ErMoO₄Cl [C2/m, No. 12] by r²SCAN -> elastic constant (C44) 16.7 GPa, elastic constant (C55) 38.8 GPa, elastic constant (C66) 4.9 GPa, elastic constant (C15) 9.5 GPa, elastic constant (C25) -2.9 GPa, elastic constant (C35) -4.3 GPa
AgAlSeS [Cc, No. 9] by r²SCAN -> elastic constant (C11) 95.8 GPa, elastic constant (C12) 40.9 GPa, elastic constant (C13) 54.1 GPa, elastic constant (C22) 98.2 GPa, elastic constant (C23) 55.9 GPa, elastic constant (C33) 74.2 GPa